Calculated properties

Q: What does PBEsol give for GaCo₄Sr₂Si₃ (P4mm) (element: H)?
A: The mean binding energy of H in the voids is 0.18 eV, the swelling on filling with H is 1.1 % and the H atoms taken up per formula unit is 2.